{"formula": "a free-standing (110) film of 4 cation layers cut from non-polar orthorhombic (Pbcn) HfO2", "case": "indexed on a 4.9 × 5.7 × 5.2 Å cell, with 3 H2O taken up on each face per 39 Å² cell", "xc": "r²SCAN on r²SCAN+rVV10 geometries", "remark": "not checked against measurements; some molecules are loosely bound and turn easily; sensitive to the arrangement of H", "abs(E_vac(top face) − E_vac(bottom face)) [eV]": 0.01}
{"formula": "free pair of neutral magnesium and niobium atoms", "case": "head-on impact, CM-frame energies, lowest electronic state obtained", "xc": "scalar-relativistic CCSD(T)", "remark": "not checked against measurements", "closest-approach distance at 1 eV [Å]": 2.146, "closest-approach distance at 3 eV [Å]": 1.917, "closest-approach distance at 10 eV [Å]": 1.596, "closest-approach distance at 30 eV [Å]": 1.300, "closest-approach distance at 100 eV [Å]": 0.993, "closest-approach distance at 1000 eV [Å]": 0.4997}